Calculated properties

1. O-precovered Rh(111) (6.0 O per nm²) with adsorbed CH2C(O)CHC(CH2)O, slab area 1.01 × 10⁻¹⁴ cm² per cell: rev-vdW-DF2 (remark: this method missed its lab check on clean surfaces) energy of formation from CH4(g), H2O(g) and H2(g) 5.28 eV, ΔE_ads relative to the clean surface (positive = weaker adsorption) 0.81 eV
2. cyclo[CH(O)CHCHCHCH]* on Cu(111): rev-vdW-DF2 (remark: this method missed its lab check) energy of formation from H2O(g), CH4(g) and H2(g) 6.50 eV
3. substitutional fluorine impurity (F_O) in an amorphous oxide of In and Zn in the atomic ratio 1:2, at an O site originally bonded to Zn at 1.95 Å, In at 2.15 Å, In at 2.23 Å, Zn at 2.46 Å, In at 2.48 Å, Fermi level at the conduction band minimum, against ½F2 and ½O2: HSE06 (remark: a learned potential made the glass; not checked against measurements; one site in one model) charged-state formation energy (q = +1) -1.34 eV, charged-state formation energy (q = -1) 1.55 eV
4. Al(CH3)Cl adsorbed on the Co (0001) facet: r²SCAN+rVV10//rev-vdW-DF2 (remark: the same calculation in rev-vdW-DF2 missed its lab check; some starts fell apart, so it may be short-lived) formation energy relative to Al(s), CH4(g), HCl(g) and H2(g) -1.92 eV
5. CH2CHCHCH adsorbed on TiN(100) exposing both N and Ti atoms: rev-vdW-DF2 (remark: this method missed its lab check) formation energy referenced to gas-phase CH4 and H2 4.89 eV
6. H atom in an interstitial position near the boundary between monoclinic HfO2(001) and amorphous SiO2, 1.6 Å into the amorphous SiO2 from interface 1, bonded to 1 O at charge +1, bonded to 1 Si at charge -1, Fermi level at the VBM of monoclinic HfO2, against H2 molecules: r2SCAN (remark: one site in one model; includes a wider rearrangement of the stack; not checked against measurements) ΔHf (q = -1) 3.74 eV
7. atomic hydrogen on the silicon-terminated (112) face of tetragonal MoSi2 precovered with molybdenum at 19.4 atoms/nm², slab area 1.24 × 10⁻¹⁴ cm² per cell: RPBE//rev-vdW-DF2 (remark: the same calculation in rev-vdW-DF2 missed its lab check on clean surfaces; an adsorbed state may be short-lived) formation energy E_f with respect to gaseous H2 -0.58 eV, ΔE_ads relative to the clean surface (positive = weaker adsorption) -0.11 eV
8. amorphous gallium zinc oxide (Ga:Zn = 2:1 in atomic ratio) with interstitial oxygen, at a site where it rests at charge 0 as a peroxide ion, with O bonded to Ga at 1.86 Å, Ga at 1.92 Å, and O bonded to Ga at 2.04 Å, Zn at 2.11 Å, Fermi level at the conduction band minimum, against ½O2: r2SCAN (remark: a learned potential made the glass; not checked against measurements, and a related check on crystals missed; one site in one model) charged-state formation energy (q = 0) 0.98 eV, charged-state formation energy (q = -2) -2.12 eV
9. interstitial Cl in amorphous In-Ga-Zn oxide (In:Ga:Zn = 10:1:1), at a site where it rests at charge -1 as a chloride ion, with Cl bonded to In at 2.49 Å, In at 2.54 Å, Fermi level at the conduction band minimum, against ½Cl2: HSE06 (relaxed in HSE06) (remark: a learned potential made the glass; not checked against measurements; one site in one model) charged-state formation energy (q = -1) -0.69 eV
10. AlCl2* on Al-terminated RuAl(100): r²SCAN+rVV10//rev-vdW-DF2 (remark: the same calculation in rev-vdW-DF2 missed its lab check) formation energy with Al(s), HCl(g) and H2(g) as reference states -3.20 eV
11. interstitial F in amorphous InGaZnO4 of low density (5.53 g/cm³), at a site where it rests at charge -1 as a fluoride ion, with F bonded to Zn at 2.01 Å, In at 2.06 Å, Fermi level at the conduction band minimum, against ½F2: HSE06 (relaxed in HSE06) (remark: a learned potential made the glass; not checked against measurements; one site in one model) charged-state formation energy (q = -1) -3.87 eV
12. CCCCC adsorbed on Si-terminated PtSi(011) (axes b < a < c): optB88-vdW//rev-vdW-DF2 (remark: the same calculation in rev-vdW-DF2 missed its lab check) formation energy referenced to gas-phase CH4 and H2 10.11 eV
13. substitutional nitrogen impurity (N_O) in amorphous In-Ga-Zn-O of composition In:Ga:Zn = 1:1:4, O site with nearest neighbors before doping at 1.87, 1.92, 1.93 Å (Zn) and 2.24 Å (In), EC − EF = 0, energies referred to ½N2 and ½O2: DD-PBE0 (remark: a learned potential made the glass; not checked against measurements, and a related check on crystals missed; a single hole may be bound too weakly; one site in one model) charged-state formation energy (q = 0) 4.91 eV
14. substitutional fluorine impurity (F_O) in an amorphous oxide of In and Ga in the atomic ratio 2:1, n-type limit (EF at the CBM), ½F2 and ½O2 reservoirs, O site with pre-defect bonds to In of 2.16, 2.17, 2.25 and 2.30 Å: r2SCAN (remark: a learned potential made the glass; not checked against measurements; one site in one model; may include the glass's own relaxation; includes a lasting rearrangement of the glass) charged-state formation energy (q = -1) 1.70 eV
15. Al bearing 2 N(CH3)2 ligands, adsorbed on the mixed Al–Rh-terminated (110) facet of RhAl: optB88-vdW//rev-vdW-DF2 (remark: the same calculation in rev-vdW-DF2 missed its lab check) formation energy relative to Al(s), CH4(g), NH3(g) and H2(g) 0.57 eV
16. SiCl2CH2CHCH2 adsorbed on Si-terminated IrSi(011) (axes b < a < c): RPBE//rev-vdW-DF2 (remark: the same calculation in rev-vdW-DF2 missed its lab check; some starts fell apart, so it may be short-lived) energy of formation from CH4(g), SiH4(g), HCl(g) and H2(g) 0.89 eV
17. substitutional fluorine impurity (F_O) in amorphous In-Ga-Zn-O of composition In:Ga:Zn = 5:1:6, O position with first-shell In at 2.14, 2.20, 2.21 Å in the undefected host, EF at the CB minimum, (1/2)F2 and (1/2)O2 as energy references: DD-PBE0 (remark: a learned potential made the glass; not checked against measurements; one site in one model; includes a lasting rearrangement of the glass) charged-state formation energy (q = -1) -0.38 eV
18. C2 adsorbed on W(110): rev-vdW-DF2 (remark: this method missed its lab check) formation energy referenced to gas-phase CH4 and H2 1.28 eV
19. adsorbed Al atom on fcc-Al(311), ideal bulk-truncated surface: r2SCAN (remark: not checked against measurements) formation energy relative to the bulk 0.20 eV
20. near-interface hydrogen interstitial in SiO2/4H-SiC(1-100), 2.0 Å into the 4H-SiC from interface 1, bonded to 1 C + 1 Si at charge +1, bonded to 1 C at charge -1, Fermi level at the VBM of 4H-SiC, against H2 molecules: HISS (remark: one site in one model; not checked against measurements) ΔHf (q = +1) 0.08 eV, ΔHf (q = 0) 2.32 eV, ΔHf (q = -1) 4.23 eV
21. substitutional nitrogen impurity (N_O) in amorphous In-Ga-Zn-O of composition In:Ga:Zn = 4:1:1, O site, original bond lengths 1.98 Å (Ga) and 2.11, 2.23, 2.43 Å (In), Fermi energy at the CBM, relative to ½N2 and ½O2: HISS (remark: a learned potential made the glass; not checked against measurements, and a related check on crystals missed; a single hole may be bound too weakly; one site in one model) charged-state formation energy (q = 0) 5.29 eV
22. hfac adsorbed on Ir(211), hfac: hexafluoroacetylacetonate: rev-vdW-DF2 (remark: this method missed its lab check) energy of formation from H2O(g), CH4(g), HF(g) and H2(g) 7.69 eV
23. N on O's site in amorphous In-Ga oxide (In:Ga = 1:1), at an O site originally bonded to Ga at 1.83 Å, In at 2.09 Å, In at 2.10 Å, Fermi level at the conduction band minimum, against ½N2 and ½O2: HSE06 (remark: a learned potential made the glass; not checked against measurements, and a related check on crystals missed; a single hole may be bound too weakly; one site in one model) charged-state formation energy (q = 0) 4.64 eV
24. O-precovered Ru(0001) (3.9 O per nm²) with adsorbed CCHCHCHC(C)CHC, slab area 1.02 × 10⁻¹⁴ cm² per cell: rev-vdW-DF2 (remark: this method missed its lab check on clean surfaces) formation energy referenced to gas-phase CH4 and H2 8.25 eV, ΔE_ads relative to the clean surface (positive = weaker adsorption) 0.90 eV